Q: What does PBEsol give for dhcp Al in P6_3/mmc (remark: without LO-TO splitting)?
A: The highest optical phonon frequency at Γ is 321 cm⁻¹.

Task: estimate the LDA result for CdAgN in P-6m2 (remark: without LO-TO splitting).
Answer: highest optical phonon frequency at Γ 621 cm⁻¹

Q: What does PET-OMAD-S (machine-learned potential) give for ZnNiLa2S6 in R-3 (remark: without LO-TO splitting)?
A: The highest optical phonon frequency at Γ is 321 cm⁻¹.

Q: What does MACE-MPA-0 (machine-learned potential) give for Au2Ga in I4/mmm (remark: doubtful: it relaxed to a cell whose proportions differ from the given one's by over 8%; without LO-TO splitting)?
A: The highest optical phonon frequency at Γ is 135 cm⁻¹.

Q: What does PET-OMat-S (machine-learned potential) give for delafossite CuScO2 in R-3m (remark: without LO-TO splitting)?
A: The highest optical phonon frequency at Γ is 670 cm⁻¹.

Q: What does PBE give for an atomically thin sheet of BSb (remark: without LO-TO splitting)?
A: The highest optical phonon frequency at Γ is 703 cm⁻¹.

Q: What does PET-OMAD-S (machine-learned potential) give for IrSi2 in Fm-3m (+2.4% axial strain along [001] at fixed cross-section) (remark: without LO-TO splitting)?
A: The highest optical phonon frequency at Γ is 293 cm⁻¹.

Task: estimate the r2SCAN+D3(BJ) result for ordered InTe0.5Se0.25S0.25 in P3m1 (-3% equibiaxial strain in (0001)) (remark: without LO-TO splitting).
Answer: highest optical phonon frequency at Γ 260 cm⁻¹